Computed values

compound  symmetry  system  method  remark  Voronoi spin population of the atom [electrons]
diamond cubic Si  Fd-3m  nitrogen interstitial defect complexed with a substitutional arsenic impurity, charge +1, spin 1/2, about C1 symmetry, nucleus: Si with 1 N at 1.74 Å, 2 Si at 2.33 to 2.46 Å and 1 As at 2.40 Å, 2.98 Å from the atom with the most spin  DD-PBE0 on HSE06 geometries  this charge is never the stable one  0.017